DFT results

| Crystal | Case | Theory | Remark | Initial-state O 1s binding-energy shift (relative to its element's mean in the defect-free film) [eV] | Initial-state O 1s binding-energy shift (relative to the same atom without the defect) [eV] |
|---|---|---|---|---|---|
| a-InZnO (In:Zn = 2:1) | O atom (bonded to 3 In and 1 Zn; 3.02 Å from the defect) at interstitial H (charge -1; as a hydroxyl; nearest metals Zn at 2.5 Å, Zn at 2.6 Å, Zn at 2.6 Å, In at 2.7 Å and In at 2.8 Å) | r2SCAN meta-GGA | not checked against measurements; a learned potential made the glass; it may ionize in a larger cell; metals trap two of the electrons, and in HSE06 such forms are almost never as stable as charge +1; without the cell's charged background, about 0.2 eV higher per unit of positive charge; with the core hole its sign may differ | -0.27 | -0.46 |
| a-InGaO (In:Ga = 2:1) | O atom (neighbours In at 2.09 Å (which has 5 O), In at 2.12 Å (5 O), Ga at 2.16 Å (5 O), In at 2.21 Å (5 O); 2.86 Å from the defect) at interstitial H (charge -1; as H on metal; nearest metals In at 2.0 Å, In at 2.0 Å, Ga at 3.0 Å, Ga at 3.2 Å and In at 3.5 Å) | r2SCAN meta-GGA | not checked against measurements; a learned potential made the glass; usually not the lowest form at this charge; includes a lasting rearrangement of the glass; without the cell's charged background, about 0.2 eV higher per unit of positive charge; with the core hole its sign may differ | 0.37 | 0.41 |
| amorphous In-Ga-Zn-O (In:Ga:Zn = 3:2:1) | O atom (bonded to 2 In and 1 Ga; to 3 In and 1 Ga without the defect; 2.51 Å from the defect) at an O vacancy holding one H (charge -1; as H on metal; the missing O was bonded to 1 In, 1 Ga and 1 Zn; nearest metals In at 1.9 Å, Ga at 2.0 Å, Zn at 2.4 Å, In at 2.5 Å and Ga at 3.0 Å) | r2SCAN meta-GGA | not checked against measurements; a learned potential made the glass; it may ionize in a larger cell; metals trap two of the electrons, and in HSE06 such forms are almost never as stable as charge +1; includes a lasting rearrangement of the glass; without the cell's charged background, about 0.2 eV higher per unit of positive charge; with the core hole its sign may differ | 0.23 | -0.32 |
| a-GaZnO (Ga:Zn = 1:5) | O atom (bonded to 1 Ga and 3 Zn; 3.00 Å from the defect) at an O vacancy (charge 0; the missing O was bonded to 2 Ga and 1 Zn; nearest metals Ga at 1.3 Å, Ga at 1.5 Å, Zn at 2.6 Å, Zn at 3.1 Å and Zn at 3.1 Å) | r2SCAN meta-GGA | not checked against measurements; a learned potential made the glass; with the core hole its sign may differ | 0.32 | -0.16 |
| a-GaZnO (Ga:Zn = 1:1) | O atom (bonded to 2 Ga and 1 Zn; 3.12 Å from the defect) at an O vacancy (charge +2; the missing O was bonded to 2 Ga and 2 Zn; nearest metals Ga at 2.2 Å, Zn at 2.4 Å, Zn at 2.5 Å, Ga at 2.6 Å and Ga at 3.2 Å) | r2SCAN meta-GGA | not checked against measurements; a learned potential made the glass; without the cell's charged background, about 0.2 eV higher per unit of positive charge; with the core hole its sign may differ | -0.21 | -0.41 |
| InGaZnO4 in a low-density amorphous state at 5.53 g/cm³ | O atom (bonded to 1 In, 1 Ga and 2 Zn; 3.28 Å from the defect) at an O vacancy with one H 2.7 Å away (charge -1; as H on metal; the missing O was bonded to 2 In and 1 Zn; the metals nearest to the vacant site are Zn at 1.7 Å, In at 1.7 Å, In at 2.3 Å, Zn at 3.2 Å and In at 3.3 Å) | r2SCAN meta-GGA | not checked against measurements; a learned potential made the glass; metals trap two of the electrons, and in HSE06 such forms are almost never as stable as charge +1; without the cell's charged background, about 0.2 eV higher per unit of positive charge; with the core hole its sign may differ | 0.45 | -0.24 |
| amorphous In-Ga-Zn-O (In:Ga:Zn = 1:4:1) | O atom (bonded to 1 In and 2 Ga; 3.22 Å from the defect) at an O vacancy (charge +2; the missing O was bonded to 3 In and 1 Ga; nearest metals In at 2.4 Å, In at 2.5 Å, In at 2.5 Å, Ga at 2.5 Å and Ga at 3.2 Å) | r2SCAN meta-GGA | not checked against measurements; a learned potential made the glass; includes a lasting rearrangement of the glass; without the cell's charged background, about 0.2 eV higher per unit of positive charge; with the core hole its sign may differ | 0.03 | -0.20 |
| a-InZnO (In:Zn = 1:2) | O atom (bonded to 4 In; 2.77 Å from the defect) at interstitial H (charge -1; as H on metal; nearest metals Zn at 1.6 Å, In at 2.2 Å, Zn at 2.4 Å, In at 3.1 Å and Zn at 3.1 Å) | r2SCAN meta-GGA | not checked against measurements; a learned potential made the glass; usually not the lowest form at this charge; without the cell's charged background, about 0.2 eV higher per unit of positive charge; with the core hole its sign may differ | 0.24 | 0.02 |
| amorphous-phase Ga2O3 | O atom (bonded to 3 Ga; 3.26 Å from the defect) at interstitial H (charge -1; as H on metal; nearest metals Ga at 1.5 Å, Ga at 2.6 Å, Ga at 2.6 Å, Ga at 2.7 Å and Ga at 3.4 Å) | r2SCAN meta-GGA | not checked against measurements; a learned potential made the glass; usually not the lowest form at this charge; without the cell's charged background, about 0.2 eV higher per unit of positive charge; with the core hole its sign may differ | 0.54 | 0.09 |
| amorphous In-Ga-Zn-O (In:Ga:Zn = 10:1:1) | O atom (bonded to 3 In and 1 Ga; 3.15 Å from the defect) at interstitial H (charge -1; as a hydroxyl; nearest metals In at 2.6 Å, In at 2.6 Å, In at 2.8 Å, In at 2.9 Å and Zn at 2.9 Å) | r2SCAN meta-GGA | not checked against measurements; a learned potential made the glass; metals trap two of the electrons, and in HSE06 such forms are almost never as stable as charge +1; includes a lasting rearrangement of the glass; without the cell's charged background, about 0.2 eV higher per unit of positive charge; with the core hole its sign may differ | 0.21 | -0.05 |
| a-InZnO (In:Zn = 1:3) | O atom (neighbours Zn at 1.84 Å (which has 3 O), Zn at 1.94 Å (4 O), Zn at 1.96 Å (4 O), Zn at 2.24 Å (4 O); 3.4 Å from the defect) at an O vacancy holding one H (charge +1; as H on metal; the missing O was bonded to 4 Zn; nearest metals Zn at 1.9 Å, Zn at 2.0 Å, Zn at 2.1 Å, Zn at 2.7 Å and Zn at 3.4 Å) | r2SCAN meta-GGA | not checked against measurements; a learned potential made the glass; without the cell's charged background, about 0.2 eV higher per unit of positive charge; with the core hole its sign may differ | 0.29 | 0.48 |
| amorphous In-Ga-Zn oxide (In:Ga:Zn = 1:1:2) | O atom (bonded to 2 Ga and 1 Zn; 3.07 Å from the defect) (the higher in shift of 2 such) at an O vacancy holding one H (charge +1; as H on metal; the missing O was bonded to 2 Ga and 1 Zn; nearest metals Ga at 1.7 Å, Zn at 2.1 Å, Ga at 2.4 Å, Zn at 3.5 Å and Zn at 3.6 Å) | r2SCAN meta-GGA | not checked against measurements; a learned potential made the glass; without the cell's charged background, about 0.2 eV higher per unit of positive charge; with the core hole its sign may differ | 0.72 | 0.16 |
| amorphous In-Ga-Zn oxide (In:Ga:Zn = 1:3:2) | O atom (bonded to 1 In and 2 Ga; 3.41 Å from the defect) at interstitial H (charge -1; as a hydroxyl; nearest metals Ga at 2.4 Å, Ga at 2.7 Å, Ga at 2.7 Å, In at 2.7 Å and In at 2.8 Å) | r2SCAN meta-GGA | not checked against measurements; a learned potential made the glass; metals trap two of the electrons, and in HSE06 such forms are almost never as stable as charge +1; without the cell's charged background, about 0.2 eV higher per unit of positive charge; with the core hole its sign may differ | -0.12 | -0.37 |
| a-InZnO (In:Zn = 5:1) | O atom (of a hydroxyl; neighbours In at 2.23 Å (which has 6 O), In at 2.26 Å (5 O), In at 2.28 Å (5 O); H at 0.984 Å; 0.98 Å from the defect) at interstitial H (charge +1; as a hydroxyl; nearest metals In at 2.4 Å, In at 2.6 Å, Zn at 2.8 Å, In at 2.8 Å and In at 2.8 Å) | r2SCAN meta-GGA | not checked against measurements; a learned potential made the glass; without the cell's charged background, about 0.2 eV higher per unit of positive charge; with the core hole its sign may differ | 1.27 | 1.68 |
| amorphous-phase In2O3 | O atom (neighbours In at 2.10 Å (which has 5 O), In at 2.18 Å (5 O), In at 2.19 Å (3 O), In at 2.29 Å (5 O); 2.51 Å from the defect) at an O vacancy holding two H (charge 0; as two H on metals; the missing O was bonded to 4 In; nearest metals In at 2.1 Å, In at 2.2 Å, In at 2.4 Å, In at 2.9 Å and In at 3.9 Å) | r2SCAN meta-GGA | not checked against measurements; a learned potential made the glass; with the core hole its sign may differ | 0.30 | -0.43 |
| amorphous Ga-Zn oxide (Ga:Zn = 5:1) | O atom (bonded to 2 Ga and 1 Zn; 3.62 Å from the defect) at interstitial H (charge -1; as a hydroxyl; nearest metals Ga at 2.3 Å, Ga at 2.4 Å, Ga at 2.6 Å, Ga at 2.7 Å and Zn at 3.1 Å) | r2SCAN meta-GGA | not checked against measurements; a learned potential made the glass; metals trap two of the electrons; without the cell's charged background, about 0.2 eV higher per unit of positive charge; with the core hole its sign may differ | -0.58 | 0.04 |
| a-InGaO (In:Ga = 3:1) | O atom (bonded to 4 In; 3.20 Å from the defect) at an O vacancy holding two H (charge +2; as one H on metal and a hydroxyl; the missing O was bonded to 4 In; nearest metals In at 2.2 Å, In at 2.2 Å, In at 2.2 Å, In at 2.7 Å and In at 3.8 Å) | r2SCAN meta-GGA | not checked against measurements; a learned potential made the glass; without the cell's charged background, about 0.2 eV higher per unit of positive charge; with the core hole its sign may differ | 0.04 | 0.30 |
| amorphous In-Ga-Zn oxide (In:Ga:Zn = 1:3:6) | O atom (bonded to 1 Ga and 2 Zn; 3.99 Å from the defect) at an O vacancy holding two H (charge 0; as two H on metals; the missing O was bonded to 1 Ga and 3 Zn; nearest metals Ga at 1.6 Å, Zn at 2.1 Å, Zn at 2.2 Å, Zn at 2.7 Å and Zn at 3.4 Å) | r2SCAN meta-GGA | not checked against measurements; a learned potential made the glass; with the core hole its sign may differ | -0.19 | -0.05 |
| amorphous In-Ga-Zn oxide (In:Ga:Zn = 4:1:1) | O atom (bonded to 2 In and 1 Zn; 3.52 Å from the defect) at interstitial H (charge -1; as H on metal; nearest metals Ga at 1.6 Å, In at 2.0 Å, In at 3.1 Å, In at 3.3 Å and In at 3.4 Å) | r2SCAN meta-GGA | not checked against measurements; a learned potential made the glass; usually not the lowest form at this charge; includes a lasting rearrangement of the glass; without the cell's charged background, about 0.2 eV higher per unit of positive charge; with the core hole its sign may differ | -0.71 | 0.06 |
| amorphous In-Ga-Zn-O (In:Ga:Zn = 5:1:6) | O atom (bonded to 2 In and 2 Zn; 3.63 Å from the defect) at an O vacancy holding one H (charge +1; as H on metal; the missing O was bonded to 3 In and 1 Zn; nearest metals Zn at 2.0 Å, In at 2.3 Å, In at 2.4 Å, In at 2.8 Å and In at 2.8 Å) | r2SCAN meta-GGA | not checked against measurements; a learned potential made the glass; without the cell's charged background, about 0.2 eV higher per unit of positive charge; with the core hole its sign may differ | -0.27 | 0.01 |
| a-InGaO (In:Ga = 1:5) | O atom (bonded to 1 In and 2 Ga; 2.60 Å from the defect) at interstitial H (charge -1; as H on metal; nearest metals Ga at 1.6 Å, Ga at 1.7 Å, Ga at 2.7 Å, Ga at 3.1 Å and Ga at 3.1 Å) | r2SCAN meta-GGA | not checked against measurements; a learned potential made the glass; usually not the lowest form at this charge; without the cell's charged background, about 0.2 eV higher per unit of positive charge; with the core hole its sign may differ | -0.65 | -0.25 |
| a-InZnO (In:Zn = 1:1) | O atom (bonded to 2 In and 1 Zn; 1.64 Å from the defect) at an O vacancy holding two H (charge +2; as one H on metal and a hydroxyl; the missing O was bonded to 3 In; nearest metals In at 1.9 Å, In at 2.3 Å, In at 2.7 Å, Zn at 3.3 Å and Zn at 3.4 Å) | r2SCAN meta-GGA | not checked against measurements; a learned potential made the glass; includes a lasting rearrangement of the glass; without the cell's charged background, about 0.2 eV higher per unit of positive charge; with the core hole its sign may differ | 0.36 | 0.29 |
| amorphous In-Ga-Zn oxide (In:Ga:Zn = 3:1:1) | O atom (bonded to 3 In and 1 Ga; 3.73 Å from the defect) at an O vacancy with one H 2.9 Å away (charge -1; as H on metal; the missing O was bonded to 2 In, 1 Ga and 1 Zn; the metals nearest to the vacant site are Ga at 1.4 Å, In at 2.0 Å, In at 2.2 Å, Zn at 2.4 Å and Ga at 3.2 Å) | r2SCAN meta-GGA | not checked against measurements; a learned potential made the glass; the structure isn't a minimum in HSE06; it may ionize in a larger cell; metals trap two of the electrons, and in HSE06 such forms are almost never as stable as charge +1; without the cell's charged background, about 0.2 eV higher per unit of positive charge; with the core hole its sign may differ | 0.37 | -0.14 |
| amorphous In-Ga-Zn-O (In:Ga:Zn = 2:1:2) | O atom (bonded to 1 Ga and 2 Zn; 3.02 Å from the defect) at an O vacancy (charge 0; the missing O was bonded to 1 In and 3 Zn; nearest metals Zn at 1.5 Å, In at 1.9 Å, Zn at 2.3 Å, Zn at 2.5 Å and Zn at 3.7 Å) | r2SCAN meta-GGA | not checked against measurements; a learned potential made the glass; with the core hole its sign may differ | 0.25 | -0.12 |